Computed values

Within DD-PBE0 on HSE06 geometries, a Ga-on-Si substitution adjacent to a Cu interstitial defect in alpha-quartz silica (charge state +1, total spin 1/2, approximate point group C1) is found to have a spin population summed over all Cu atoms of 0.84 electrons, a spin population summed over all Ga atoms of 0.00 electrons, a spin population summed over all O atoms of 0.16 electrons and a spin population summed over all Si atoms of 0.00 electrons. Within HSE06-D3(BJ)//r2SCAN+rVV10, the reaction Hf(CH3COO)2* + Cl* + CH3COOH(g) → Hf(CH3COO)3* + HCl(g) at a top Hf atom (originally bonded to 4 O and 3 Cl) on chlorinated monoclinic HfO₂(1̄11) surface at a Cl coverage of 9.2 nm⁻² (simulation cell with a 1.31 nm² cross-section parallel to the surface) (remark: not checked against measurements; includes the strain of a crowded layer; may include a rearrangement of the surface) is found to have a ligand uptake energy (negative = exothermic) of -0.69 eV. Within G0W0@ωB97X-D3(BJ)//ωB97X-D3(BJ), gaseous Al(C5Me5)Me2 (name: dimethyl(pentamethylcyclopentadienyl)aluminium) (remark: not checked against measurements) is found to have an electron binding energy of occupied level 20, numbered downward from the highest with degenerate levels taken together of 23.0 eV, an electron binding energy of occupied level 21, numbered downward from the highest with degenerate levels taken together of 24.4 eV and an electron binding energy of occupied level 22, numbered downward from the highest with degenerate levels taken together of 27.2 eV. La substituting for Hf at the 180° domain wall on (010) in ferroelectric orthorhombic (Pca2_1) HfO₂ (with the tetragonal pattern reversed and the polar layers in register, which is locally Pbca, at -2% biaxial strain across the polar axis, charge -1, defect at (0, 0, 0) of the non-polar parent's cell, one defect per 52 Å² of wall, wall moving with oxygen crossing the cation plane) was studied in r2SCAN+rVV10 (remark: not checked against measurements; uncorrected for its images' field, which can attract the wall), where its Eb (wall step through the defect, easier direction) equals 0.700 eV, its barrier to the wall stepping through the defect in the less favourable direction equals 0.819 eV, its overall barrier to wall passage through the defect, lower-barrier direction equals 0.906 eV and its overall activation energy for the domain wall to cross the defect, harder direction equals 0.976 eV. P on Al's site in Al2SbAs in P-4m2 (an ordered alloy, with the pure elements as reservoirs) was studied in rev-vdW-DF2 with HSE06 band edges (remark: not checked against measurements), where its formation energy (EF = Eg/2) equals 2.06 eV and its most stable charge state with the Fermi level at midgap equals 0.00 e. Within LC-ωPBE-D3(BJ)/SMD//B3LYP-D4 with no outer waters, the aqueous conversion of [Hg(C2H8N2)(OH)(H2O)]⁺ (distorted seesaw, singlet, ligand bound by 2 amine N) to [Hg(C2H8N2)(OH)]⁺ (T-shaped, singlet, ligand bound by 2 amine N) (balanced by liquid water; ligand, in any protonation state: ethylenediamine) (remark: not checked against measurements) is found to have a standard ΔG at 25 °C of -7.6 kJ mol⁻¹. Within DFT (r2SCAN), nickel germanide in Pnma (MnP-type, b < a < c, uniaxial tension along [001], all other stress components relaxed) is found to have a volume strain εV in tension at ε = 8.1% of 3.0 %, a volume strain εV in tension at ε = 8.5% of 3.1 %, a volume strain εV in tension at ε = 8.8% of 3.2 %, a volume strain εV in tension at ε = 9.1% of 3.3 %, a volume strain εV in tension at ε = 9.4% of 3.7 % and a volume strain εV in tension at ε = 10% of 3.9 %. TiI₄ adsorbed on the N(CH₃)₂-precovered, Si-terminated C54-TiSi₂(111) surface (3.7 N(CH₃)₂/nm²) (1.36 nm² of surface per periodic cell) was studied in r2SCAN+rVV10//rev-vdW-DF2 (remark: the same calculation in rev-vdW-DF2 missed its lab check on clean surfaces), where its binding energy to the surface (negative if bound) equals -0.92 eV. Within r2SCAN on r2SCAN+rVV10 geometries, a surface Si atom (bonded to 2 Si and Ge, and to O of the adsorbate; 3.5 Å below the adsorbate-free surface's top heavy atom) beside reacted H2O2 (split into 2 × OH (on Si)) on Si0.5Ge0.5(100)-(2×1), with one Cl on each dimer atom (coverage 0.82 per nm²) (remark: one random arrangement of the alloy; other products may be lower) is found to have a ground-state q_Bader(Si) of 0.71 e and a final-state partial charge on Si from Bader analysis, including the charge of the core hole of -0.18 e. a free-standing ZrO₂ slab (parent phase: monoclinic P21/c, orientation: (111), cation layers: 6) (bare, doped with 1 La for Zr and 1 interstitial H per 49 Å² cell, dopants in the middle layers) was studied in r2SCAN+rVV10 (remark: not checked against measurements), where its energy to dissolve hexagonal La₂O₃ along with H₂O in the host and precipitate monoclinic ZrO₂ equals 0.665 eV per La and its absolute value of the change in the vacuum potential jump on dopant incorporation equals 0.04 eV. The band of the N-C stretch of CH2 bonded to C and N (2 modes per cell) at the reacting site after the step Hf(NEtMe)4 → Hf(NEtMe)3* + NEtMe* on pristine Ge(100) in the p(2×2) asymmetric-dimer structure (cell covering 1.3 square nanometres) was studied in DFT (PBEsol) (remark: another conformer than in r2SCAN+rVV10; the product may have lower forms), where its mean bond distance of the stretching bonds equals 1.484 Å. Within r2SCAN ΔSCF on r2SCAN+rVV10 geometries, a Si atom (in Cl5Si2; bonded to 3 Cl and Si) of the adsorbed product of the step O-H* + Si2Cl6 → O-Si(SiCl3)Cl2* + HCl (SiCl3 = trichlorosilyl) on hydroxylated bixbyite In2O3(111), with 3.4 bridging OH per nm² (coverage 0.56 per nm²) (remark: not checked against measurements; the product may have lower forms) is found to have a Si 2p3/2 XPS chemical shift referenced to the Si atom bonded to Si and 3 Cl in the free Si₂Cl₆ molecule of -2.31 eV, an initial-state Si 2p3/2 CLS vs. Si with 3 Cl and one Si as nearest neighbors in Si₂Cl₆ vapor of -1.29 eV and a final-state contribution to the Si 2p3/2 core-level shift relative to Si bonded to 3 Cl and Si in gas-phase Si₂Cl₆ of -1.02 eV.